With r²SCAN, we obtain for B19 MoRh (001) (space group Pmma, #51) an energy of hydrogen adsorption with the regularized-restored SCAN (r²SCAN) functional of -0.74 eV, an energy of sulfur adsorption with the regularized-restored SCAN (r²SCAN) functional of -2.795 eV and a hydrogen adsorption energy minus sulfur adsorption energy with the r2SCAN meta-GGA functional of 2.05 eV.
Calculations on the (2-1-13) surface of Fe8Al (space group R-3) (slab: large) with r²SCAN yield an energy of hydrogen adsorption with the regularized-restored SCAN (r²SCAN) functional of -0.84 eV, an energy of nitrogen adsorption with the regularized-restored SCAN (r²SCAN) functional of -1.30 eV and a hydrogen adsorption energy minus nitrogen adsorption energy with the r2SCAN meta-GGA functional of 0.461 eV.
Calculations on Ac3Ga4Pt4 (114) (space group Immm, #71) with r²SCAN yield an energy of hydrogen adsorption with the regularized-restored SCAN (r²SCAN) functional of -0.44 eV, an energy of oxygen adsorption with the regularized-restored SCAN (r²SCAN) functional of -2.12 eV and a hydrogen adsorption energy minus oxygen adsorption energy with the r2SCAN meta-GGA functional of 1.68 eV.
Calculations on CuPdY (130) (space group Cmcm, #63) with r²SCAN yield an energy of hydrogen adsorption with the regularized-restored SCAN (r²SCAN) functional of -0.53 eV, a r2SCAN E_ad(CO) of -1.26 eV and a difference in adsorption energy (H minus CO) at the r2SCAN level of 0.73 eV.
Calculations on C5Hf6O (space group C2/m, #12) with r²SCAN yield an energy of hydrogen adsorption with the regularized-restored SCAN (r²SCAN) functional of -0.03 eV, an energy of chlorine adsorption with the regularized-restored SCAN (r²SCAN) functional of -1.89 eV and a hydrogen adsorption energy minus chlorine adsorption energy with the r2SCAN meta-GGA functional of 1.86 eV.
With r²SCAN, we obtain for O4VZn2 (110) (space group Imma, #74) (slab: large) an energy of hydrogen adsorption with the regularized-restored SCAN (r²SCAN) functional of -0.22 eV.
With r²SCAN, we obtain for AgCu4Nd (111) (space group F-43m, #216) an energy of hydrogen adsorption with the regularized-restored SCAN (r²SCAN) functional of -0.623 eV, a r2SCAN E_ad(CO) of -1.59 eV and a difference in adsorption energy (H minus CO) at the r2SCAN level of 0.97 eV.
Calculations on the (10-110) surface of Hf4TiN5 (space group R-3m) with r²SCAN yield an energy of hydrogen adsorption with the regularized-restored SCAN (r²SCAN) functional of -0.74 eV, an energy of nitrogen adsorption with the regularized-restored SCAN (r²SCAN) functional of -0.49 eV and a hydrogen adsorption energy minus nitrogen adsorption energy with the r2SCAN meta-GGA functional of -0.254 eV.
With r²SCAN, we obtain for the (111) surface of SrPt2 (space group Fd-3m) an energy of hydrogen adsorption with the regularized-restored SCAN (r²SCAN) functional of -1.261 eV, a r2SCAN E_ad(CO) of -2.93 eV and a difference in adsorption energy (H minus CO) at the r2SCAN level of 1.67 eV.
Calculations on AlMoZr (100) (space group Amm2, #38) with r²SCAN yield an energy of hydrogen adsorption with the regularized-restored SCAN (r²SCAN) functional of -0.766 eV.
With r²SCAN, we obtain for the (100) surface of perovskite CaRhO3 (space group Pnma) (slab: large) an energy of hydrogen adsorption with the regularized-restored SCAN (r²SCAN) functional of -1.877 eV.
With r²SCAN, we obtain for N4YZr4 (space group C2/m, #12) (slab: large) (remark: −1.52 eV on another face) an energy of hydrogen adsorption with the regularized-restored SCAN (r²SCAN) functional of -0.78 eV.
Calculations on 6H-IrO3Sr (130) (space group C2/c, #15) with r²SCAN yield an energy of hydrogen adsorption with the regularized-restored SCAN (r²SCAN) functional of -1.461 eV, a r2SCAN E_ad(CO) of -2.53 eV and a difference in adsorption energy (H minus CO) at the r2SCAN level of 1.07 eV.
With r²SCAN, we obtain for GaPt4Zn3 (114) (space group I4/mmm, #139) (slab: large) an energy of hydrogen adsorption with the regularized-restored SCAN (r²SCAN) functional of -0.39 eV, an energy of sulfur adsorption with the regularized-restored SCAN (r²SCAN) functional of -1.257 eV and a hydrogen adsorption energy minus sulfur adsorption energy with the r2SCAN meta-GGA functional of 0.87 eV.
Calculations on the (001) surface of MgRuSb (space group P4/nmm) with r²SCAN yield an energy of hydrogen adsorption with the regularized-restored SCAN (r²SCAN) functional of 0.18 eV, a r2SCAN E_ad(CH3) of 0.63 eV and a difference in adsorption energy (H minus CH3) at the r2SCAN level of -0.44 eV.
Calculations on the (11-1) surface of Ca2Pd2Ga (space group C2/c) with r²SCAN yield an energy of hydrogen adsorption with the regularized-restored SCAN (r²SCAN) functional of -0.61 eV.